Crystal; Symmetry; System; Theory; Remark; Result
BiSb₃S₂Te₄; Cm; (010) surface plane, d_slab = 4.2 Å; LDA; -; ionization energy 4.89 eV
L12 LaSn₃; -; lanthanum-site cerium, 1 out of 8; SevenNet-l3i5 (machine-learned potential); -; substitution energy E_sub 0.21 eV
NbWSe₄; Cm; two-dimensional crystal, 2-layer; r²SCAN+D3(BJ); -; mean density of states in a window of roughly ±0.2 eV centred on E_F 0.474 states/eV per atom
VSe2; P-3m1; sheet, 2 layers; PBE+D3(BJ); -; computed VBM–CBM gap 0.00 eV
γ-CuI; F-43m; (110) surface, 8.4 Å film; PET-MAD-S 1.6+D3(BJ) (machine-learned potential); -; surface energy γ 0.30 J m⁻²
high-temperature tetragonal NbPO₅; -; neutral oxygen self-interstitial, 28 atoms per supercell, pure elements as reference; MACE-MPA-0 (machine-learned potential); doubtful; defect formation enthalpy ΔH_f 1.37 eV
LiCdSn; P63/mmc; (11-20) surface, 4.8 Å film; PBEsol; -; vacuum work function 4.09 eV
PtS₂; -; two-dimensional crystal; PBE; -; ionization energy 6.34 eV
TiSi; Cmmm; (010) surface plane, d_slab = 6.3 Å; WC; -; mean density of states in a window of roughly ±0.2 eV centred on E_F 0.749 states/eV per atom
ScIrAs; P31m; neutral N interstitial, 27-atom cell, from the pure elements; r2SCAN; doubtful: it includes the strain energy of another functional's geometry; defect formation enthalpy ΔH_f 0.44 eV
GaAlAsSb; R3m; aluminum-site germanium, 1 out of 7; r2SCAN; -; "a 4.202 Å; c-axis length 20.48 Å; ⟨d_NN⟩ (dopant site, 4-fold coordination) 2.645 Å; ΔV_atom/V_atom 0.920 %"
WSiC₂; R3m; silicon-site gallium, 1 out of 7; r2SCAN; -; substitution energy E_sub 0.77 eV
CdHgTe2; P3m1; (11-20) surface, 4.6 Å film; HSE06; -; computed E_g (direct) 2.600 eV
PtSSe; P21/m; -; PBE+D3(BJ); -; "a 4.767 Å; lattice parameter b 3.676 Å; c-axis length 6.361 Å; ρ 9.121 g/cc; nearest-neighbor distance averaged over all atoms 2.434 Å; angle between the a and c axes of the conventional cell 90.25 degrees"
ordered Ga₀.₅Al₀.₅As; P1; neutral vacant gallium site (site 1 of 2), supercell of 32 atoms; PBEsol; doubtful; "total spin magnetic moment of the cell 0.022 μB; largest local magnetic moment (spin contribution) 0.002 μB"
6R-CaSi₂; R-3m; -; PBE+D3(BJ); -; mean density of states in a window of roughly ±0.2 eV centred on E_F 0.168 states/eV per atom